First-principles data

Compound  Space group  Case  Theory  Remark  Relative energy vs. the sphalerite-type polymorph [meV per atom]
wurtzite zinc monoselenide  P6$_{3}$mc  -  DFT-LDA  -  5.16
B1 zinc monoxide  -  -  SevenNet-l3i5 (machine-learned potential)  -  136.8
InP (indium monophosphide)  P6$_{3}$/mmc  -  PET-MAD-S 1.6 (machine-learned potential)  -  363.7
rock-salt magnesium telluride  -  P3221 starting geometry  r2SCAN+D3(BJ)  doubtful: it includes the strain energy of another functional's geometry  32.76
6H-SiC  P63mc  started as P63mc (form 2)  revPBE  doubtful: it includes the strain energy of another functional's geometry  -0.38
GaP (gallium monophosphide)  P6$_{3}$/mmc  -  MACE-MPA-0 (machine-learned potential)  -  406.4
AlN (aluminium nitride)  P-6m2  -  DFT (PBE)  -  793.6
w-boron monoarsenide  -  -  revPBE  doubtful: it includes the strain energy of another functional's geometry  10.93
NiAs-type beryllium telluride  P6$_{3}$/mmc  -  RPBE  doubtful: it includes the strain energy of another functional's geometry  499.6
wurtzite AlP  P63mc  -  PET-OMat-S (machine-learned potential)  -  2.91
wurtzite GaSb  P63mc  -  SCAN  doubtful: it includes the strain energy of another functional's geometry  11.67
cinnabar-type mercury(II) selenide  P3$_{2}$21  -  DFT-LDA  doubtful: it includes the strain energy of another functional's geometry  12.28